First-principles data

strontium magnesium bismuth antimonide (Sr2Mg4Bi3Sb) [Amm2, orthorhombic]; r²SCAN (remark: doubtful); mean electron effective mass: 0.30 m_e